- V-Al compound VAl<sub>5</sub>, film, in (10-10) orientation,, film thickness ca. 13 Å, Miller–Bravais indices {11-20} in the underlying hexagonal lattice: PBEsol lattice constant a 4.865 Å, lattice constant b 8.794 Å, mean distance to the nearest neighbour 2.689 Å, height between the outermost atoms 11.18 Å
- L12 Ni<sub>3</sub>Al, As<sub>Al</sub>, substitution level 1/8: r2SCAN lattice constant a 3.528 Å, mean distance from the doped site to its 12 nearest neighbours 2.498 Å, change in volume per atom 0.197 %
- calcium titanium oxide Ca<sub>2</sub>Ti<sub>3</sub>O<sub>8</sub> (C2/m, #12): r2SCAN lattice constant a 11.13 Å, lattice constant b 6.070 Å, lattice constant c 5.050 Å
- silver chromium oxide Ag<sub>2</sub>Cr<sub>2</sub>O<sub>7</sub> (C2/m, #12), vanadium-for-Cr substitution, substitution level 1/6: r2SCAN lattice constant a 7.378 Å, lattice constant b 9.016 Å, lattice constant c 4.891 Å, mean distance from the doped site to its 4 nearest neighbours 1.719 Å, change in volume per atom -0.333 %
- Mo-Ag compound Mo<sub>7</sub>Ag (C2/m, #12): r2SCAN lattice constant a 5.476 Å, lattice constant b 8.907 Å, lattice constant c 5.485 Å
- Zr-Mn-Al-Sn compound ZrMn<sub>6</sub>AlSn<sub>5</sub> (P-6m2, #187): r2SCAN lattice constant a 5.537 Å, lattice constant c 9.023 Å, density 7.219 g/cm³, mean distance to the nearest neighbour 2.758 Å, mean distance from Sn to its 6 nearest neighbours 2.832 Å
- beta-V<sub>2</sub>O<sub>5</sub>, Gd<sub>V</sub> (9-fold site), substitution level 1/8: rVV10 lattice constant a 6.395 Å, lattice constant b 3.614 Å, lattice constant c 7.117 Å, mean distance from the doped site to its nearest neighbour 2.272 Å, change in volume per atom 0.717 %
- Zr4C2SbAs (P-6m2), Pb substituting for As, 1 in 4: r2SCAN lattice constant a 3.452 Å, lattice constant c 13.57 Å, mean distance from the doped site to its 6 nearest neighbours 2.919 Å, change in volume per atom 1.435 %
- Ru-Ir-Co compound Ru<sub>2</sub>Ir<sub>3</sub>Co<sub>2</sub> (C2/m, #12): r2SCAN lattice constant a 8.805 Å, lattice constant b 2.677 Å, lattice constant c 7.873 Å, density 16.11 g/cm³, mean distance to the nearest neighbour 2.588 Å, β of the conventional cell 95.15 °
- ordered Sr<sub>0.5</sub>Ca<sub>0.5</sub>Bi<sub>3</sub> (P4/mmm, #123), Ge<sub>Bi</sub> (next to 8 Bi and 4 Sr), substitution level 1/24: r2SCAN lattice constant a 4.940 Å, lattice constant c 10.29 Å, mean distance from the doped site to its 12 nearest neighbours 3.590 Å, change in volume per atom -0.309 %
- φ-AgIn<sub>2</sub> (I4/mcm, #140): r2SCAN lattice constant a 6.857 Å, lattice constant c 5.741 Å; vs lab value: a = 6.869, c = 5.604 Å (tetragonal)
- Ti-Ru-Al compound Ti<sub>3</sub>Ru<sub>8</sub>Al<sub>5</sub> (I4mm, #107), Sn<sub>Al</sub> (site 1 of 5), substitution level 1/10: r2SCAN lattice constant a 4.280 Å, lattice constant c 24.26 Å, mean distance from the doped site to its 8 nearest neighbours 2.675 Å, change in volume per atom 1.406 %
- silver indium aluminum selenide Ag<sub>3</sub>InAl<sub>2</sub>Se<sub>6</sub> (I-4, #82), Pb<sub>Al</sub> (site 3 of 3), substitution level 1/4: r2SCAN lattice constant a 6.080 Å, lattice constant c 34.87 Å, mean distance from the doped site to its 4 nearest neighbours 2.809 Å, change in volume per atom 4.314 %
- Ta<sub>6</sub>Nb<sub>2</sub>CN<sub>3</sub> (P2/m, #10): r2SCAN lattice constant a 5.373 Å, lattice constant b 3.103 Å, lattice constant c 9.743 Å
- monoclinic AlNbO<sub>4</sub> (C2/m, #12), In<sub>Nb</sub>, substitution level 1/6: r2SCAN lattice constant a 12.17 Å, lattice constant b 3.783 Å, lattice constant c 6.553 Å, mean distance from the doped site to its 6 nearest neighbours 2.145 Å, change in volume per atom 1.838 %
- Hf-Rh-Co-In compound HfRhCoIn (I-4m2, #119), Ni<sub>Co</sub>, substitution level 1/8: r2SCAN lattice constant a 4.502 Å, lattice constant c 6.360 Å, mean distance from the doped site to its 8 nearest neighbours 2.762 Å, change in volume per atom 0.071 %
- HfZr2C3 (I4/mmm): r2SCAN lattice constant a 3.315 Å, lattice constant c 14.06 Å, density 8.530 g/cm³, mean distance to the nearest neighbour 2.332 Å, shortest distance between two atoms 2.327 Å
- ThSiSe (I4/mmm, #139), In<sub>Si</sub>, substitution level 1/10: r2SCAN lattice constant a 4.030 Å, lattice constant c 17.75 Å, mean distance from the doped site to its 8 nearest neighbours 3.079 Å, change in volume per atom 1.346 %
- Sc3Ni4Ge2Si2 (Immm), Cu substituting for Ni, 12.5% Cu: r2SCAN lattice constant a 3.851 Å, lattice constant b 6.479 Å, lattice constant c 12.82 Å, mean distance from the doped site to its 10 nearest neighbours 2.612 Å, change in volume per atom 0.708 %
- lithium radium silver arsenide LiRaAgAs<sub>2</sub> (F222, #22): r2SCAN lattice constant a 6.623 Å, lattice constant b 6.625 Å, lattice constant c 10.81 Å, density 6.870 g/cm³, mean distance to the nearest neighbour 2.838 Å, mean distance from Li to its 4 nearest neighbours 2.734 Å
- Cr-Ni compound CrNi<sub>8</sub> (I4/mmm, #139), Zn<sub>Ni</sub> (next to 1 Cr and 11 Ni), substitution level 1/24: PBEsol lattice constant a 7.376 Å, lattice constant c 3.461 Å, mean distance from the doped site to its 12 nearest neighbours 2.481 Å, change in volume per atom 0.778 %
- Co-Pt compound Co<sub>2</sub>Pt (P-3m1, #164), Cu<sub>Pt</sub>, dopant: Cu, 11.1%: PBEsol lattice constant a 2.599 Å, lattice constant c 6.215 Å, mean distance from the doped site to its 12 nearest neighbours 2.606 Å, change in volume per atom -1.239 %
- orthorhombic AgAlO<sub>2</sub>, S<sub>O</sub> (3-fold site), substitution level 1/16: HSE06 lattice constant a 5.443 Å, lattice constant b 7.109 Å, lattice constant c 5.511 Å, mean distance from the doped site to its 2 nearest neighbours 2.251 Å, change in volume per atom 3.691 %
- Zr5P2Se4 (C2/m): r2SCAN+D3(BJ) lattice constant a 6.380 Å, lattice constant b 3.683 Å, lattice constant c 19.47 Å